DFT results

With GGA-PBE, we obtain for lead chloroiodide (space group Pnma) a volume of 36.1 Å³/atom.
With HSE, we obtain for Al2BiLaO6 (space group Pc) a theoretical band gap of 4.95 eV.
With r2SCAN+rVV10, we obtain for BaNiC2 (space group P4/nmm) a density of 4.42 g/cm³, an energy above competing phases of 28 meV/atom and a cohesive energy of 5.74 eV/atom.
Calculations on Cs2P4S11 (space group C2) with HSE yield a theoretical least direct gap of 3.53 eV.